Calculated properties

| Crystal | Theory | BE of NF3 [kJ/mol] | BE of CHF3 [kJ/mol] | ρ [g/cm3] | Diameter of the largest sphere that can pass through the pores [Å] |
|---|---|---|---|---|---|
| Mg2(bicyclopentanedicarboxylate)(bicyclopentanedicarboxylate)(pyrazine) | PBE-D3 | 16.8 | 34.5 | 0.719 | 4.3 |